Calculated properties

Calculations on Sr3Ca3SeTeS4 (P1) (1 + 1 superlattice) with PBEsol yield a directional harmonic mean hole mass ⟨1/m_h*⟩⁻¹ of 0.470 m_e.

With LDA, we obtain for AgPN₂ (I-42d) (remark: doubtful: it includes the strain energy of another functional's geometry) a ΔE_f of -0.46 eV/atom.